Simulation summary

| crystal | system | functional | remark | result |
|---|---|---|---|---|
| Zn on Ta's site in amorphous Ni50Ta50 | mean over sites | PBEsol on r²SCAN geometries | not checked against measurements; a learned potential made the glass; only 2 sites gave a value; sites were chosen for an easy hop of the host's atom | dopant–vacancy pair binding energy, adjacent Ta vacancy, positive if attractive -0.09 eV; migration barrier into a neighboring Ta vacancy 0.22 eV |
| substitutional yttrium on an tantalum site in a-Ta₄₀W₃₅Si₂₅ | average over sites | PBEsol on r²SCAN geometries | not checked against measurements; a learned potential made the glass; only 1 site gave a value; sites were chosen for an easy hop of the host's atom | dopant–vacancy pair binding energy, adjacent Ta vacancy, positive if attractive 1.00 eV; migration barrier into a neighboring Ta vacancy 0.32 eV; vacancy-hop activation energy relative to Ta self-diffusion (migration barrier difference minus binding energy) -2.02 eV |
| substitutional palladium on an tantalum site in a-Ru₃₇Ta₃₇N₂₆ | average over sites | r²SCAN | not checked against measurements; a learned potential made the glass; some hops differ from the host atom's; only 1 site gave a value; sites were chosen for an easy hop of the host's atom | dopant–vacancy pair binding energy, adjacent Ta vacancy, positive if attractive -0.42 eV; vacancy-hop activation energy relative to Ta self-diffusion (migration barrier difference minus binding energy) -0.05 eV |